Nb4Se3S3 (space group Pm) by r2SCAN → Debye temperature (elastic) 337.9 K
CoNi4V4 (space group I4/mmm, tetragonal) by PET-OMat-S (machine-learned potential) → Debye temperature (elastic) 407.3 K
IrPtSn4Sr2 (space group Amm2, orthorhombic) by r2SCAN → Debye temperature (elastic) 214.2 K
Cd4Hg2Se5Te (space group Cm, monoclinic) by Stillinger-Weber (force field) → Debye temperature (elastic) 210.2 K
Sc3CuO6 (space group P-1) by MACE-MPA-0+D3(BJ) (machine-learned potential) → Debye temperature (elastic) 606.6 K
Al3Ir2La2 (space group C2/m, monoclinic) by HSE06 → Debye temperature (elastic) 273.3 K
AgAuHfZr (space group P4mm, tetragonal) by PBEsol → Debye temperature (elastic) 275.6 K
Rb2Ga2Se3S (space group P1) by r2SCAN → Debye temperature (elastic) 147.3 K
S7SeY4 (space group P1, triclinic) by HSE06 → Debye temperature (elastic) 329.8 K
LaSbO4 (space group C2/c) by SevenNet-0+D3(BJ) (machine-learned potential) → Debye temperature (elastic) 417.2 K
AsNa6PS8 (space group Pm, monoclinic) by PET-MAD-S 1.6 (machine-learned potential) → Debye temperature (elastic) 183.1 K
S6Y5 (space group C2/m, monoclinic) by PBEsol → Debye temperature (elastic) 396.3 K
Hf2RhRu (space group P4/mmm, tetragonal) by PBEsol → Debye temperature (elastic) 279.3 K
Ag2SeTe2 (space group C2/m, monoclinic) by PBEsol → Debye temperature (elastic) 109.0 K
AgCu2Al (space group Pmmn) by PBEsol → Debye temperature (elastic) 321.2 K
AsNiTi2 (space group P21/m, monoclinic) by PBEsol → Debye temperature (elastic) 467.9 K